Simulation summary

## SiGe (F-43m) with V on 1.56% of the Si sites (3.7×10²⁰ cm⁻³), ordered alloy, periodic array of neutral dopants, at the undoped r2SCAN lattice, no spin-orbit coupling
TASK on r2SCAN geometries results
remark: not checked against measurements
doped-to-undoped band velocity ratio at the Fermi surface, corrected for supercell band folding: 0.78
spectral weight retained by the unfolded band at EF: 77 %
site-projected band weight on V (Fermi surface): 13 %
projected weight of the undoped band on the atom to be replaced, at the Fermi surface: 0.6 %

## hexagonal La2O3 (space group P-3m1), O-site N, net magnetization 1 μB (q = 0), 0 μB (q = -1)
r²SCAN results
remark: such values missed their lab check
emission FWHM at 0 K for electron capture in charge state 0: 0.42 eV

## 4H-SiC, C-site S next to the C self-interstitial, at a hexagonal (h) C lattice site, total spin moment 0 μB in the 0 charge state and 1 μB in the -1 charge state
r²SCAN results
remark: it has rearranged away from the named sites; this method missed its lab check
(0/-1) level relative to the valence band maximum: 2.51 eV
(0/-1) level's depth below the conduction band minimum: 0.09 eV

## a-In-Zn-O (cation ratio In:Zn = 1:5), In atom (bonded to 5 O at 2.12 to 2.18 Å), pristine, quenched model 3
HSE06 on r2SCAN geometries results
remark: such values missed their lab check, which had only other elements; a learned potential made the glass; the sign means little, as η is near 1
QCC C_Q for In-115: 153 MHz

## wurtzite-structure GaN with 16.7% of its cation sites occupied by In, (0001) film under -2% biaxial strain, one quasirandom Ga40In8N48 supercell, lowest of the unconstrained polarization-reversal paths found, 48 f.u. reversed
HSE06 on r2SCAN+rVV10 geometries results
remark: not checked against measurements
barrier height for polarization switching: 119.2 meV per formula unit

## bare Ti(0001), ordered monolayer of the phosphonic acid C18H39O3P (R-PO(OH)2 → RPO3H* + ½ H2, R = octadecyl), 3.37 molecules per nm², 1 per cell
rev-vdW-DF2 results
remark: r2SCAN+rVV10's magnetism here may be an artefact; a packing with broken molecules is lower, so the layer may not last; without spin, though the layer may be magnetic
number of gauche defects in the tails: 0 per cell
average number of bonds between adsorbate and surface, Nb: 4 per molecule
mean O_ads–Ti_surf bond length: 2.20 Å

## HF2⁻-induced splitting of TaO(OH)2-OTaO(OH)2 (Ta2O5 model cluster) at its Ta–O bond under aqueous conditions, no additional explicit H2O molecules, 1 mol/L etchant, path in which the incoming group first binds to the metal
LC-ωPBE-D3(BJ)/SMD//B3LYP-D4 results
remark: this method missed its lab check; the change with temperature is unreliable; rough, as its top isn't a saddle; the metal has fewer neighbors than in many solids, so may react far more easily than its film; the metal may hold too few waters; with so few waters the barrier may be far off; ωB97M-V's barriers on metals are below measured ones; forms with a further bridge, which can be much lower, were left out
decadic logarithm of the Eyring–Polanyi rate per bond in s⁻¹ at 80 °C with etchant at 1 mol dm⁻³: 5.5

## Ge adatom on a freestanding 2H-MoTe2 monolayer
r2SCAN+rVV10 results
remark: not checked against measurements
binding energy of the free neutral atom to the sheet (positive if bound): 1.33 eV